SnGe4C in I-4m2, (100) surface, 7.6 Å film, hydrogen-capped
functional: DFT-LDA
average DOS within approximately ±0.2 eV of the Fermi level: 0.052 states/eV per atom

Rh2Zn in I4/mmm, (001) surface, 21.9 Å film
functional: v2-sregTM
average DOS within approximately ±0.2 eV of the Fermi level: 1.469 states/eV per atom

Pt₂MoSiGe₂ (010) in Pmc2₁, d_slab = 9.3 Å
functional: HISS
average DOS within approximately ±0.2 eV of the Fermi level: 0.308 states/eV per atom

BaIrRhP₂ (barium iridium rhodium phosphide) in I-4m2, (100) slab, d_slab = 5.9 Å
functional: r2SCAN meta-GGA
average DOS within approximately ±0.2 eV of the Fermi level: 0.489 states/eV per atom

La-Ir-Al compound LaIr₂Al₂ in P4/nmm
functional: GGA-PBEsol
average DOS within approximately ±0.2 eV of the Fermi level: 0.487 states/eV per atom
polycrystalline shear modulus in the Voigt-Reuss-Hill approximation: 42.80 GPa
isotropic Young's modulus in the Voigt–Reuss–Hill (VRH) scheme: 116.6 GPa
C11: 208.0 GPa
C12: 94.39 GPa
C13: 114.3 GPa

Co-Cu compound Co₅Cu₂ in Immm, (100) slab, d_slab = 4.9 Å
functional: AM05
average DOS within approximately ±0.2 eV of the Fermi level: 1.073 states/eV per atom
maximum atom-resolved spin moment: 1.866 μB

Pd6Sn2Si in P-62m, (10-10) surface, 6.0 Å film
functional: r2SCAN meta-GGA
average DOS within approximately ±0.2 eV of the Fermi level: 0.314 states/eV per atom

Ni₃Si₄ (nickel silicide) in C2/m, (010) slab, d_slab = 9.0 Å
functional: DFT-LDA
average DOS within approximately ±0.2 eV of the Fermi level: 0.434 states/eV per atom

Mn₂Ge (manganese germanide) in P6₃/mmc
functional: HISS
average DOS within approximately ±0.2 eV of the Fermi level: 0.333 states/eV per atom
near-E_F spin polarization: -42.79 %
maximum atom-resolved spin moment: 3.633 μB

HfTi₂C₂ (hafnium titanium carbide) in R-3m, (11-20) slab, d_slab = 7.9 Å
functional: r²SCAN+SOC
average DOS within approximately ±0.2 eV of the Fermi level: 0.608 states/eV per atom

Ru-Co-Ni compound Ru₂Co₃Ni₂ in R3m
functional: r2SCAN meta-GGA
average DOS within approximately ±0.2 eV of the Fermi level: 1.137 states/eV per atom
near-E_F spin polarization: -31.13 %
maximum atom-resolved spin moment: 2.057 μB

Y₆GaAs₂ (yttrium gallium arsenide) in P-62m, (10-10) slab, d_slab = 20.3 Å
functional: optB88-vdW
average DOS within approximately ±0.2 eV of the Fermi level: 1.304 states/eV per atom